DFT results

Task: estimate the DFT-r2SCAN result for Ca10Al3Ti4Ta3Si10O50 in P-1.
Answer: density 4.16 g/cc, ΔE vs. competing phases 3 meV atom⁻¹ and cohesive energy (E_coh) 6.58 eV/atom

Q: What does r²SCAN+rVV10 give for NaLiCN2 in P4/nmm?
A: The density is 1.93 g/cc and the cohesive energy (E_coh) is 4.72 eV/atom.

Q: What does DFT-r2SCAN give for triclinic P23 Pd18 S13 in No. 1?
A: The density is 5.16 g/cc, the ΔE vs. competing phases is 38 meV atom⁻¹, the cohesive energy (E_coh) is 3.99 eV/atom and the D(E_F) is 0.15 per eV per atom.

Q: What does DFT-r2SCAN give for hexagonal Zr4CuC2 (zirconium copper carbide) in No. 194?
A: The density is 6.49 g/cc, the ΔE vs. competing phases is 133 meV atom⁻¹, the cohesive energy (E_coh) is 6.53 eV/atom and the D(E_F) is 0.88 per eV per atom.

Q: What does DFT-r2SCAN give for tetragonal Mn2Ir3Pd2 intermetallic in No. 139?
A: The density is 14.92 g/cc, the ΔE vs. competing phases is 52 meV atom⁻¹, the cohesive energy (E_coh) is 5.43 eV/atom and the D(E_F) is 0.57 per eV per atom.

Task: estimate the DFT-r2SCAN result for monoclinic Mg5Re2N8 (magnesium rhenium nitride) in No. 6.
Answer: density 4.88 g/cc and cohesive energy (E_coh) 4.89 eV/atom

Q: What does DFT-r2SCAN give for Ni11Ru11Al20Te2 in P-4m2?
A: The density is 7.06 g/cc, the ΔE vs. competing phases is 42 meV atom⁻¹ and the D(E_F) is 0.28 per eV per atom.

Task: estimate the DFT-PBEsol result for orthorhombic HfTaNbC3 (hafnium tantalum niobium carbide) in No. 44.
Answer: density 11.92 g/cc, ΔE vs. competing phases 11 meV atom⁻¹ and D(E_F) 0.29 per eV per atom

Task: estimate the r²SCAN+rVV10 result for monoclinic TaW17TcS35 (tantalum tungsten technetium sulfide) in No. 8.
Answer: density 7.72 g/cc, ΔE vs. competing phases 64 meV atom⁻¹ and cohesive energy (E_coh) 5.76 eV/atom

Q: What does DFT-r2SCAN give for trigonal Zr7Sn2N6 (zirconium tin nitride) in No. 164?
A: The density is 7.19 g/cc, the cohesive energy (E_coh) is 6.56 eV/atom and the D(E_F) is 0.391 per eV per atom.

Task: estimate the DFT-r2SCAN result for monoclinic Al7 Fe1 Ga8 Mg8 O32 in No. 5.
Answer: density 4.60 g/cc, ΔE vs. competing phases 6 meV atom⁻¹ and cohesive energy (E_coh) 5.56 eV/atom

Task: estimate the DFT-r2SCAN result for Pb12Ti11TcO35F in P1.
Answer: density 7.62 g/cc, ΔE vs. competing phases 21 meV atom⁻¹ and cohesive energy (E_coh) 5.66 eV/atom